{"compound": "rhombohedral GeTe", "method": "optB86b-vdW", "elastic tensor component C33 [GPa]": 43.8, "elastic tensor component C44 [GPa]": 34.0, "elastic tensor component C66 [GPa]": 38.5}
{"compound": "Cu2Mg", "space_group": "No. 227", "method": "BLYP", "elastic tensor component C33 [GPa]": 111, "elastic tensor component C44 [GPa]": 37.1, "elastic tensor component C66 [GPa]": 37.1, "expt.": "C44 42.3 GPa"}